Calculated properties

We ran PBEsol on HSE06 geometries on the point defect V_C in zinc-blende silicon carbide (3C polytype, charge +1, spin 1/2, about Cs symmetry, nucleus: Si with 4 C at 1.87 to 1.88 Å, 4.5 Å from the atom with the most spin, mean of 4 alike) (remark: not a gapped ground state in this method) and found that its net spin on the atom (in its Voronoi cell) is 0.007 electrons.
When a Ga atom (bonded to 4 O; 3.97 Å from the defect) at an O vacancy holding two H (charge +2; as one H on metal and a hydroxyl; the missing O was bonded to 2 Ga and 1 Zn; nearest metals Ga at 1.7 Å, Ga at 2.1 Å, Zn at 2.2 Å, Zn at 3.3 Å and Zn at 3.5 Å) in amorphous gallium-zinc oxide (1:1 Ga:Zn) is calculated with DFT (r2SCAN) (remark: such values missed their lab check; a learned potential made the glass), the quadrupole coupling C_Q of ⁷¹Ga is 14.3 MHz and the field-gradient asymmetry η is 0.75.
We ran PW6B95-D3(BJ)//ωB97X-D3(BJ) on the gas-phase protolysis SiH3N(CH3)2 + CH3OH → SiH3OCH3 + HN(CH3)2 and found that its reaction enthalpy at 298 K is -41.0 kJ/mol.
We ran PBE0-D3(BJ)//ωB97X-D3(BJ) on the electron-induced heterolytic cleavage HfClBr₃ → HfBr₃⁺ + Cl⁻ in the gas phase (remark: not checked against measurements) and found that its thermochemical threshold energy at 0 K is 9.20 eV.